{"compound": "benitoite-type BaTiGe3O9", "method": "r2SCAN meta-GGA", "mean atoms-in-molecules (AIM) basin volume for Ba [Å3]": 27.0, "mean atoms-in-molecules (AIM) basin volume for Ti [Å3]": 6.8, "mean atoms-in-molecules (AIM) basin volume for Ge [Å3]": 7.9, "mean atoms-in-molecules (AIM) basin volume for O [Å3]": 15.9}
{"compound": "C17H14Cl2O4", "space_group": "P-1", "method": "r²SCAN+rVV10", "number of 2p electrons per carbon atom in filled states": 2.7, "mean energy of the filled carbon 2p states measured from the valence band edge [eV]": -4.44, "number of 1s electrons per hydrogen atom in filled states": 0.7, "mean energy of the filled hydrogen 1s states measured from the valence band edge [eV]": -5.21, "number of 2p electrons per oxygen atom in filled states": 4.4, "mean energy of the filled oxygen 2p states measured from the valence band edge [eV]": -4.71}
{"compound": "Rh3PtGa", "space_group": "C2/c", "method": "r2SCAN meta-GGA", "ħω_p [eV]": 2.91, "rms electron group velocity at EF [×10⁵ m/s]": 2.09, "product of resistivity and mean free path [×10⁻¹⁶ Ω m²]": 14.1, "plasma frequency along the direction where it is lowest [eV]": 2.63, "ωp,max [eV]": 3.26, "resistivity × MFP along the best axis [×10⁻¹⁶ Ω m²]": 11.3}
{"compound": "HfNb2Sb", "space_group": "Cmcm", "method": "r2SCAN meta-GGA", "second-order elastic constant C44 [GPa]": 49.5, "second-order elastic constant C55 [GPa]": 104, "second-order elastic constant C66 [GPa]": 26.3}
{"compound": "Hf5P2Te4", "space_group": "R-3m", "method": "r²SCAN+rVV10", "bare Drude plasma energy [eV]": 2.13, "minimum unscreened plasma energy over polarizations [eV]": 0.90, "lowest plasmon energy [eV]": 18.85, "total solar absorptance of an opaque surface [%]": 49, "visible light transmittance of a 10 nm film [%]": 30, "hyperbolic bandwidth [eV]": 0.00}
{"compound": "tetragonal K2CuPdF6", "space_group": "I4/mmm", "method": "r²SCAN+U", "largest sphere-integrated spin magnetisation [μB]": 1.32}
{"compound": "monoclinic CsSnAs", "space_group": "C2/m", "method": "r²SCAN+rVV10", "mean energy of the filled arsenic 4s states measured from the valence band edge [eV]": -10.56, "number of 4p electrons per arsenic atom in filled states": 4.0, "mean energy of the filled arsenic 4p states measured from the valence band edge [eV]": -2.43}
{"compound": "rhombohedral La8Si3Te4S", "space_group": "R-3m", "method": "r²SCAN+rVV10", "perceptual lightness L*": 62, "a* (CIELAB colour)": 0.00, "CIELAB b* (+ yellow, − blue)": -3, "CIE 1976 a,b chroma": 3}
{"compound": "triclinic Ca2ZnF8", "space_group": "P-1", "method": "r2SCAN meta-GGA", "second-order elastic constant C44 [GPa]": 36.7, "second-order elastic constant C55 [GPa]": 21.8, "second-order elastic constant C66 [GPa]": 26.4, "second-order elastic constant C14 [GPa]": 5.7, "second-order elastic constant C15 [GPa]": -5.5, "second-order elastic constant C16 [GPa]": 1.9}
{"compound": "CaAt2", "space_group": "P-3m1", "method": "r²SCAN+rVV10", "density ρ [g/cc]": 5.92}
{"compound": "Ca2N2F", "space_group": "C2/c", "method": "r2SCAN meta-GGA", "magnitude of e²qQ/h at the N site [MHz]": 2.73, "highest-frequency N NQR line [MHz]": 2.20, "Vzz at the F nucleus [×10²¹ V/m²]": -1.51, "quadrupole asymmetry parameter for fluorine": 0.25}
{"compound": "monoclinic K2Co2PdO6", "space_group": "C2/m", "method": "r²SCAN+U", "m*h,b [m0]": 3.2, "hole mass along the a-axis [m0]": 3.2, "mh* (⊥ ab plane) [m0]": 4.7}